Q: What does HSE06-D3(BJ)//r2SCAN+rVV10 give for the reaction O-H* + O-Sn(NMe2)3* → (O)2Sn(NMe2)2* + HNMe2 (later ligand exchange; following O-H* + Sn(NMe2)4 → O-Sn(NMe2)3* + HNMe2; the grafted Sn is bonded to two O and one OH of the surface) on hydroxylated monoclinic HfO₂(001) surface bearing 7.6 bridging OH per nm² (in-plane supercell area of 1.06 nm²)?
A: The lowest unoccupied energy level of the product slab with respect to vacuum, without any gaseous by-product is -1.35 eV.

Q: What does HSE06-D3(BJ)//r2SCAN+rVV10 give for the etch step (*O)SiF3 + COF2(g) → *OCOF + SiF4(g) (COF2 breaking the last Si-O back bond; once the site has reacted with 2 HF) on amorphous SiO2 with 4.1 F per nm² (at the Si that starts bonded to F at 1.56, F at 1.57, F at 1.57 and O at 1.60 Å, whose 1.60 Å bond breaks, 1.45 nm² cell) (remark: one edge is a state of the slab's back; one patch of a glass that a learned potential made; one site of one small amorphous model; the surface is metastable, as it has a lower form)?
A: The vacuum-aligned lowest unoccupied level of the product slab, free of gaseous products is -2.14 eV.

Task: estimate the r2SCAN+rVV10 result for the reaction Ga(CH3)2* + H* → GaCH3* + CH4(g) (elimination from an adsorbed fragment; the group's CH3 leaves with the other site's H) at two bonded surface atoms (Ge-Ga(CH3)2 and Ge-H) on otherwise passivated Si(110):H surface (in-plane supercell area of 1.25 nm²) (remark: its k-points omit Γ, so the gap may be too wide).
Answer: lowest unoccupied energy level of the product slab with respect to vacuum, without any gaseous by-product -2.92 eV

Task: estimate the HSE06-D3(BJ)//r2SCAN+rVV10 result for the etch step (*Ge)GeH2Cl + HCl(g) → *GeH + GeH2Cl2(g) (HCl breaking the last Ge-Ge back bond) on Ge(111), with one H on each top Ge atom (1.25 nm² cell) (remark: its k-points omit Γ, so the gap may be too wide).
Answer: vacuum-aligned lowest unoccupied level of the product slab, free of gaseous products -3.05 eV

Q: What does HSE06-D3(BJ)//r2SCAN+rVV10 give for the reaction CH3* + H* → CH4(g) (recombinative desorption) at two bonded surface atoms (Ga-CH3 and P-H) on otherwise adsorbate-free GaP(110) (in-plane supercell area of 1.25 nm²) (remark: its k-points omit Γ, so the gap may be too wide)?
A: The lowest unoccupied energy level of the product slab with respect to vacuum, without any gaseous by-product is -3.69 eV.